First-principles data

## CrB-type niobium monoboride(001) (space group Cmcm), 6.3 Å thick film
DFT (PBEsol) results
work function: 3.6 eV
lab value: NbB (Cmcm): work function 3.61 eV (298 K)

## chromium arsenide, thin film exposing the (010) face, ~7 Å thick, outermost As replaced by P
DFT-LDA results
work function: 4.8 eV

## zirconium mononitride(10-10) (space group P63/mmc), 11.0 Å thick film
WC results
work function: 3.4 eV
lab value: ZrN (Fm-3m): work function 3.9 eV

## Rh2CoNi2Al5(100) (space group C2/m), 11.7 Å thick film
DFT (PBEsol) results
work function: 4.4 eV

## WTiO4(100) (space group I-4m2), 5.9 Å thick film
DFT (PBE) results
work function: 4.3 eV

## VSnS4 (space group P2/m), isolated sheet, number of layers: 2
DFT-LDA results
work function: 6.2 eV

## α-Ti (space group P63/mmc), (0001) surface, 6.8 Å film
optB88-vdW results
work function: 4.8 eV
lab value: work function 4.45 eV (hcp, (0001) face)

## Mo3Sn, thin film exposing the (0001) face, ~9 Å thick, outermost Sn replaced by Ga
DFT (PBEsol) results
work function: 4.9 eV

## TiCoCuAl (space group Pmm2), (110) surface, 4.4 Å film
DFT-LDA results
work function: 4.7 eV

## Hf2ZrMoPb2(001) (space group Immm), 22.7 Å thick film
DFT (PBE) results
work function: 4.2 eV

## hcp metallic lithium(0001), 12.7 Å thick film
DFT (PBE) results
work function: 3.3 eV
lab value: Li (phase not stated): work function 2.9 eV (polycrystal, flagged as not well substantiated, field emission)

## FeSb2 (space group Pnnm), (110) surface, 8.6 Å film
WC results
remark: doubtful
work function: 4.3 eV

## Ga2CO(11-20) (space group P3m1), 8.3 Å thick film
r2SCAN meta-GGA results
remark: doubtful
work function: 5.2 eV

## TaMoSe4 (space group Cm), isolated sheet, 1-layer-thick film
rVV10 results
work function: 5.5 eV

## CuSnO2 (space group P4mm), isolated sheet, 1-layer-thick film
DFT-LDA results
remark: doubtful
work function: 5.1 eV

## C40 TaSi2 (space group P6222), (0001) surface, 4.4 Å film
DFT (PBE) results
work function: 4.3 eV
lab value: TaSi2 (P6222): work function 4.71 eV (298 K)

## Cr3Te2Se (space group P-6m2), (11-20) surface, 7.6 Å film
DFT (PBE) results
work function: 4.2 eV

## nickel, thin film exposing the (110) face, ~9 Å thick, outermost Ni replaced by Pt
DFT (PBE) results
work function: 5.3 eV

## WGeSi(100) (space group I4mm), 6.5 Å thick film
optB86b-vdW results
work function: 5.0 eV

## TaV(100) (space group Cmmm), 4.8 Å thick film
DFT (PBE) results
work function: 3.6 eV

## AgInSn(010) (space group Amm2), 5.2 Å thick film
DFT (PBEsol) results
work function: 4.1 eV

## PtNi2Al3 (space group Cmmm), (010) surface, 12.3 Å film
DFT (PBEsol) results
work function: 4.8 eV

## ordered W0.5Mo0.5Te2, As_Te (site 4 of 4) in a sheet, As doping level: 12.5%
DFT (PBEsol) results
work function: 4.4 eV

## TaWN2 (space group P3m1), (11-20) surface, 4.5 Å film
DFT-LDA results
work function: 3.6 eV